Calculated properties

We ran r²SCAN on LaYCu2O4 (P2/m) and found that its mean distance from La to its 6 nearest neighbours is 2.426 Å and its mean distance from Y to its 6 nearest neighbours is 2.303 Å.